| compound | functional | result |
|---|---|---|
| Σ5(310) grain boundary in Co, second form, with B in hole 1 and B in hole 2 | PET-OMATPES (a learned potential) | grain boundary segregation energy per defect -2.01 eV; GB energy -1.53 J/m^2; GB expansion eGB 0.443 Å |
| Al hopping along O-Si⁴⁺-O at a Si(111)/SiO2 interface, model A (around 9: Si-O-Si 133° and 132°) at -3.0% strain | PET-MAD (a learned potential) | formation energy referenced to the atom in crystalline Si 1.89 eV; net energy change on hopping 0.342 eV |
| B diffusion along the Si²⁺-O-Si⁴⁺ path (across 26, Si-O-Si bond angle 159°) at a rough SiO2/Si(001) interface strained by +0.4% | PET-MAD (a learned potential) | net energy change on hopping 0.200 eV; migration barrier Em 0.954 eV |
| O adsorbed on monolayer Pd on Au(111) after exposure to 300 L of O2 at 600 K | kinetic Monte Carlo on PET-MAD (a learned potential) | coverage of adsorbed oxygen 0.66 ML |
| arsenic diffusion via O-Si⁴⁺-O around site 27 in thick SiO2/Si(001) interface model F strained by +4.0% (Si-O-Si bond angles of 159° and 179°) | PET-MAD (a learned potential) | formation energy referenced to the atom in crystalline Si 3.96 eV; net energy change on hopping -1.25 eV |
| S for Ge in plane 1 (site 4, with 1 Ti, 1 Ge and 2 Si as neighbours) at a contact of amorphous Ti0.50(Si,Ge)0.50 on Si0.5Ge0.5, sample 15 | HSE06+SOC | impurity segregation energy from the bulk -2.59 eV; ΔΦBn -0.511 eV |
| arsenic diffusion step along a linkage running from Ge at the Si(III) position through NH at the O position to Si(IV) at the interface between Si(111) and SiO2 (model A, across 33, 149° Si–O–Si angle), strained by -5.0% | PET-MAD (a learned potential) | formation energy referenced to the atom in crystalline Si 2.95 eV; net energy change on hopping 0.884 eV |
| O hop in model F, entry 52 (thick Si(001)/SiO2 interface, path Si(0)-Si(+2)-SiH2 with SiH2 replacing O, r(Si-Si) = 2.33 Å, θ(Si-O-Si) = 155°) at ε = +4.0% | PET-MAD (a learned potential) | net energy change on hopping -0.186 eV; migration barrier Em 1.86 eV |